Simulation summary

compound & symmetry & system & theory & remark & result \\
\hline
wurtzite GaN & P63mc & Mg on Ga's site next to Mn on Ga's site, in its lowest form at each charge & r2SCAN & not checked against measurements & Ω_rel for q = -1 with E_F at the valence-band maximum 4.1 Å^3; relaxation volume in charge state -1 with the Fermi level at the conduction band minimum -1.6 Å^3; biaxial strain coefficient of the formation energy ((001) plane, tensile strain positive) in charge state -1, Fermi energy at the valence-band maximum -87 meV/%; rate of change of the formation energy with uniaxial-stress tensile strain along [100], q = -1, Fermi energy at the valence band edge, lowest value over orientations -49 meV/%; max. dE_f/dε over orientations (uniaxial stress ∥ [100], tensile ε > 0, q = -1, E_F = E_VBM) -20 meV/% \\
4H-carborundum & P63mc, #186 & Ti–N defect pair (Ti_Si–N_i), energetically preferred configuration in each charge state & r2SCAN & not checked against measurements & Ω_rel for q = -1 with E_F at the valence-band maximum 16.9 Å^3; relaxation volume in charge state -1 with the Fermi level at the conduction band minimum 16.5 Å^3; biaxial strain coefficient of the formation energy ((001) plane, tensile strain positive) in charge state -1, Fermi energy at the valence-band maximum -246 meV/%; rate of change of the formation energy with uniaxial-stress tensile strain along [100], q = -1, Fermi energy at the valence band edge, lowest value over orientations -125 meV/%; max. dE_f/dε over orientations (uniaxial stress ∥ [100], tensile ε > 0, q = -1, E_F = E_VBM) -46 meV/% \\
m-hafnium(IV) oxide & - & Ti–vacancy defect pair (TiHf–VO), energetically preferred configuration in each charge state & DD-r2SCAN & not checked against measurements & V_rel (q = 0) -3.2 Å^3 \\
2H-aluminium nitride & - & Hf–S defect pair (HfAl–SN), energetically preferred configuration in each charge state & r2SCAN & not checked against measurements & Ω_rel for q = +1 with E_F at the valence-band maximum 20.8 Å^3; relaxation volume in charge state +1 with the Fermi level at the conduction band minimum 27.5 Å^3; biaxial strain coefficient of the formation energy ((001) plane, tensile strain positive) in charge state +1, Fermi energy at the valence-band maximum -382 meV/%; rate of change of the formation energy with uniaxial-stress tensile strain along [100], q = +1, Fermi energy at the valence band edge, lowest value over orientations -156 meV/%; max. dE_f/dε over orientations (uniaxial stress ∥ [100], tensile ε > 0, q = +1, E_F = E_VBM) -127 meV/% \\